amorphous InGaZnO4 (cooled at 270 K/ps), In atom (bonded to 6 O at 2.07 to 2.55 Å), defect-free, quenched sample 3; LAK on r2SCAN geometries (remark: such values missed their lab check, which had only other elements; a learned potential made the glass; the sign means little, as η is near 1); quadrupole coupling C_Q of ¹¹⁵In: 251 MHz
amorphous phase of In-Ga-Zn-O with 4:1:1 cation stoichiometry, In atom (bonded to 5 O at 2.07 to 2.17 Å), defect-free, quenched sample 4; r2SCAN with semicore states (remark: such values missed their lab check, which had only other elements; a learned potential made the glass); quadrupole coupling C_Q of ¹¹⁵In: -219 MHz